At the LAK on r²SCAN geometries level, a Zn atom (bonded to 3 O; to 4 O without the defect; 2.51 Å from the defect) at an O vacancy (charge 0; the missing O was bonded to 2 Ga and 2 Zn; nearest metals Ga at 1.5 Å, Ga at 1.6 Å, Zn at 2.5 Å, Zn at 3.3 Å and Zn at 3.6 Å) in underdense amorphous InGaZnO4 of density 5.24 g/cm³ (remark: such values missed their lab check; a learned potential made the glass) shows a quadrupole coupling C_Q of ⁶⁷Zn of 54.1 MHz.